Al on Si's site next to O on C's site in 4H-SiC (P63mc) (in its lowest form at each charge) was studied in HSE06 (remark: not checked against measurements), where its defect level E(+1/0) − E_v, hydrostatic strain with ΔV/V₀ = -1.5% equals 2.643 eV, its defect level E(+1/0) − E_v, hydrostatic strain with ΔV/V₀ = +1.5% equals 2.504 eV, its Fermi level above E_V at which the stable charge state changes between +1 and 0, with -2% biaxial strain in the (001) plane equals 2.678 eV, its Fermi level above E_V at which the stable charge state changes between +1 and 0, with +2% biaxial strain in the (001) plane equals 2.259 eV, its thermodynamic transition level (+1/0) relative to the valence band maximum, uniaxial stress along [100] giving -1% strain, energetically preferred orientation equals 2.492 eV and its thermodynamic transition level (+1/0) relative to the valence band maximum, uniaxial stress along [100] giving +1% strain, energetically preferred orientation equals 2.437 eV.